formula & symmetry & system & functional & computed band gap [eV] & experiment \\
\hline
CsFeS2 & Immm & +1.5% uniaxial strain along [010] & DFT-PBEsol & 0.7 & - \\
Sn3SiO8 & Cmmm & at 20 GPa & DFT-PBE & 2.0 & - \\
BaSr7Zn4S12 (barium strontium zinc sulfide) & Pm, monoclinic & - & HSE06@PBE & 3.4 & - \\
PbHgS2 & I4/mcm & - & DFT (r2SCAN) & 0.5 & - \\
AlGaN2 (aluminum gallium nitride) & R-3m, rhombohedral & - & PW91 & 2.4 & - \\
ScNbSn4 & F222 & +1% biaxial strain in the (010) plane & DFT-PBE & 0.0 & - \\
α-tin(II) diphosphate & - & - & mBJ & 4.2 & - \\
SnSe2 (tin(IV) selenide) & - & 2D sheet, biaxial strain ε∥ = +1.2% & GLLB-SC & 1.6 & - \\
HfCrN2 & P-6m2 & - & hybrid DFT (HSE06) & 0.0 & - \\
AlN (aluminium nitride) & F-43m, cubic & - & PBE+SOC & 3.3 & band gap 5.4 eV (zincblende, 298 K) \\
In4BrClI2 & Cm, monoclinic & under 1.5 GPa pressure & DFT-PBEsol & 0.7 & - \\
Mg2SnSiN4 & Ama2, orthorhombic & - & hybrid DFT (HSE06) & 2.1 & - \\
Ba2SrO3 (barium strontium oxide) & P-3m1, trigonal & under 3 GPa pressure & HSE06@PBE & 3.9 & - \\
wurtzite cadmium(II) sulfide & - & - & DFT-PBEsol & 0.9 & band gap 2.42 eV (wurtzite, at Γ) \\
HAsTe3 & R-3, rhombohedral & under 0.5 GPa pressure & PBE+D3(BJ) & 0.0 & - \\
CaPbTi2O6 (calcium lead titanium oxide) & P4mm, tetragonal & +1.5% strain applied along the [110] axis & DFT-PBE & 1.8 & - \\
InI (indium monoiodide) & - & 2D sheet & DFT-PBEsol & 2.1 & - \\
half-Heusler titanium cobalt antimonide & - & ε_biax = +2.4% in the (111) plane, all other strains zero & GW (G₀W₀@PBE) & 1.3 & - \\
RuAl2B6 & R-3m & R-3m order with 42% unlike pairs & DFT-PBE & 0.0 & - \\
B6N5P & Cm & -2% biaxial strain in the (010) plane & HSE06@PBE & 2.6 & - \\
TiSiC2 & P3m1, trigonal & fixed NbSiC2 cell & hybrid DFT (HSE06) & 1.6 & - \\
SiO2 & P6222 & +1% biaxial strain in the (0001) plane, other dimensions held & PBE0@PBE & 8.1 & unstrained SiO2 (quartz, P3121): band gap 9.0 eV (approximate) \\
pyrochlore Bi2Os2O7 & - & +1.5% equibiaxial strain in (001) & DFT (r2SCAN) & 0.0 & - \\
Zn2SSe & P3m1, trigonal & - & hybrid DFT (HSE06) & 2.5 & - \\
Zr2SSe3 & P3m1, trigonal & - & DFT (r2SCAN) & 0.5 & - \\
BaSrZrSnO6 & F-43m, cubic & +2.4% equibiaxial strain in (001) & HSE06@PBE & 5.7 & - \\
simple cubic elemental bismuth & Pm-3m, cubic & under 1 GPa pressure & DFT-PBE & 0.0 & Bi (phase not stated): band gap 0.8 eV (monolayer, planar honeycomb bonded to SiC(0001), topologically nontrivial gap) \\
ScHf2TaO8 (scandium hafnium tantalum oxide) & I-4, tetragonal & ε_biax = +3% in the (001) plane, all other strains zero & hybrid DFT (HSE06) & 5.2 & - \\
ScIn2AlN4 (scandium indium aluminum nitride) & Pmmm, orthorhombic & - & PBE0 & 2.6 & - \\
MgZnSe2 (magnesium zinc selenide) & P3m1, trigonal & ε_biax = +1.6% in the (0001) plane, all other strains zero & DFT (LDA) & 1.3 & - \\
MgCdHF3 & Cmcm & +1.5% biaxial strain in the (001) plane & HSE06+D3(BJ) & 6.0 & - \\
SnSi2O6 & C2, monoclinic & - & hybrid DFT (HSE06) & 5.2 & - \\